Simulation summary

VNi (P4/nmm) by PET-OMat-S (machine-learned potential) → wavenumber of the lowest-lying optical phonon at the Brillouin zone centre (negative if imaginary) 184.8 cm-1
C$_{4}$H$_{10}$NO$_{5}$Re (Pca2$_{1}$), at 1 GPa by HSE06+D3 (remark: doubtful) → hole effective mass (harmonic mean over directions) 8.778 m₀
Hf$_{2}$TiVO$_{8}$ (Pmm2), at 3 GPa by r2SCAN → magnetic moment 0.08 Bohr magnetons per atom
RbMgBiCl$_{6}$ (P312), at 3 GPa by PBEsol → optical transition energy (median) 8.085 eV
HgMoF$_{6}$ (P6$_{3}$/mmc) by r2SCAN → ΔH$_{f}$ -2.30 eV per atom
ScRhIn5 (P4/mmm) by LDA → electronic density of states near the Fermi level (within about 0.2 eV) 0.350 states/eV per atom
H4PbPCl3 (R3) by PBEsol → average volume per atom 19.9 Å^3/atom
ordered Mg$_{0.25}$Hg$_{0.5}$Zn$_{0.25}$Se (Aem2) by PBEsol → ΔH$_{f}$ -0.55 eV per atom
ordered Rb$_{0.5}$Na$_{0.5}$PbBi (P3m1), on the lattice of RbNaPb2Sb2 by mBEEF → theoretical energy gap 0.00 eV
Ru13Ir3 (P4/mmm), on the lattice of Fe13Ir3 by r2SCAN → electronic density of states near the Fermi level (within about 0.4 eV) 1.499 states/eV per atom
Cu$_{2}$Ag$_{7}$ (P-31m) by EAM (force field) → average volume per atom 16.0 Å^3/atom
TiV4Mo (F-43m) by vdW-DF2 (remark: doubtful: the average over energy may be far from the value at the Fermi level itself, and can even change the other way) → electronic density of states near the Fermi level (within about 0.2 eV) 1.737 states/eV per atom
YV2Ru3 (P4/mmm) by MACE-MPA-0 (machine-learned potential) → elastic tensor component C$_{44}$ 51.02 GPa, Poisson's ratio ν$_{H}$ in the Hill approximation 0.331, longitudinal sound velocity v$_{l}$ (polycrystalline) 5.468 km/s, transverse wave speed c$_{T}$ in a polycrystalline solid 2.749 km/s, Θ$_{D}$ (elastic) 365.8 K
Au2CdGeS4 (Pmn21), +0.8% biaxial strain in the (100) plane by PBEsol → total energy per atom referenced to zero strain 0.411 meV per atom, direction-averaged in-plane stress σ$_{ip}$ (positive for tension) 0.446 GPa
PbNi$_{2}$Cl$_{6}$ (P-31m) by MACE-MPA-0 (machine-learned potential) → elastic tensor component C$_{44}$ 19.69 GPa, Poisson's ratio ν$_{H}$ in the Hill approximation 0.313, longitudinal sound velocity v$_{l}$ (polycrystalline) 3.940 km/s, transverse wave speed c$_{T}$ in a polycrystalline solid 2.055 km/s, Θ$_{D}$ (elastic) 236.9 K
AuAlSe$_{2}$ (I-42d) by LDA → wavenumber of the lowest-lying optical phonon at the Brillouin zone centre (negative if imaginary) -28.66 cm-1
LaHfNO$_{2}$ (Pmma) by MACE-MPA-0 (machine-learned potential) → ΔH$_{f}$ -2.85 eV per atom
Tl2RuCl2Br4 (C2/m), -2.25% biaxial strain in the (010) plane, other dimensions held by SOGGA → magnetic moment 0.22 Bohr magnetons per atom
PtN$_{2}$O$_{2}$ (R-3m) by revTPSS → onset of the high-absorption region (α ≥ 10/μm) 2.436 eV, optical reflectivity at a wavelength of 589 nm 22.16 %, optical constant n at 589 nm 2.779, extinction coefficient κ (λ = 589 nm) 0.001, optical constant n at 193 nm 1.773, extinction coefficient κ (λ = 193 nm) 1.133
CsSr$_{2}$BiO$_{5}$ (Immm) by r2SCAN → theoretical energy gap 1.70 eV
Ti$_{2}$P (Pnma) by PBEsol → D$_{calc}$ 4.886 g/cc, nearest-neighbor distance averaged over all atoms 2.468 Å, unit-cell parameter a 6.415 Å, unit-cell parameter b 3.397 Å, lattice parameter c 7.904 Å, mean first-shell distance at the Ti site 2.817 Å; vs experiment: Ti2P (phase not stated): density 4.67 g/cm³ (X-ray)
Ti4NbW3Cu4 (Amm2) by PBEsol → average volume per atom 14.5 Å^3/atom
UCoGa (P-62m), +0.8% biaxial strain in the (0001) plane by r2SCAN (remark: doubtful) → average volume per atom 16.8 Å^3/atom
C$_{10}$H$_{8}$As$_{3}$O$_{6}$V (C2) by rVV10 → ΔH$_{f}$ -0.26 eV per atom
MgWSe$_{4}$ (P2/c) by PET-OMAD-S (machine-learned potential) → average volume per atom 23.1 Å^3/atom
Mg$_{2}$Co$_{3}$Ga (R-3m) by HSE06 (remark: doubtful) → average volume per atom 15.1 Å^3/atom
ZrCu$_{4}$Al$_{8}$ (I4/mmm) by r²SCAN-L (remark: doubtful: it includes the strain energy of another functional's geometry) → ΔH$_{f}$ -0.27 eV per atom
sellaite (MgF$_{2}$), +3% biaxial strain in the (110) plane, other dimensions held by QSGW → theoretical energy gap 13.39 eV; vs experiment: unstrained MgF2 (P42/mnm): band gap 12.2 eV
ordered Hg$_{0.5}$Zn$_{0.5}$Se$_{0.5}$Te$_{0.5}$ (R3m) by r2SCAN (remark: doubtful: the gap is so narrow that the bands may be crossed or inverted) → theoretical minimum direct energy gap 0.112 eV
thortveitite (Sc$_{2}$Si$_{2}$O$_{7}$) (C2/m) by PBEsol → mean bond length between the Sc site and its 6 nearest neighbours 2.117 Å
Bi$_{2}$SbSe$_{4}$ (Imma) by PBEsol → Θ$_{D}$ (elastic) 159.7 K
TiRuBr$_{6}$ (P-31m), -0.5% biaxial strain in the (0001) plane by rev-vdW-DF2 → total energy per atom referenced to zero strain 0.286 meV per atom, direction-averaged in-plane stress σ$_{ip}$ (positive for tension) -0.170 GPa